First-principles data

DFT-LDA predicts that Hf0.5Zr0.5O2 with the monoclinic P21/c structure and 12.5% cationic substitution by Sn (no applied stress, one SQS realization with cell contents Hf14Zr14Sn4O64) (remark: not checked against measurements) has a shortest edge of the pseudocubic cell of 5.066 Å, a middle edge of the pseudocubic cell of 5.152 Å and a longest edge of the pseudocubic cell of 5.238 Å.
HSE06 hybrid DFT predicts that Y,Sc-codoped t-HfO2 (P42/nmc) with 6.25% Y and 6.25% Sc on the cation sublattice and 3.12% of O sites vacant for charge compensation (no applied stress, one SQS realization with cell contents Hf28Y2Sc2O62) (remark: not checked against measurements; the tetragonal cell is distorted, and is tetragonal only on average) has a shortest edge of the pseudocubic cell of 5.101 Å, a middle edge of the pseudocubic cell of 5.105 Å and a longest edge of the pseudocubic cell of 5.135 Å.